At the r²SCAN+rVV10 level, a surface As atom (bonded to 3 Ga, and to In of the adsorbate; 0.2 Å below the adsorbate-free surface's top heavy atom) beside reacted InMe3 (split into C2H6In (on As) and CH3 (on Ga)) on clean (110)-oriented GaAs surface (0.74 nm⁻² coverage) (remark: other products may be lower) shows a minimum bond distance r_min(As–Ga) of 2.42 Å, a d_max(As–Ga) of 2.55 Å and a bond length between surface As and adsorbate In of 2.64 Å.